First-principles data

Calculations on Ag2SnGeBr6 [R3] (-3% strain applied along the [0001] axis) with HSE06 hybrid DFT yield a lowest q = 0 optical phonon frequency ν_opt (minus sign if imaginary) of 24.12 cm-1.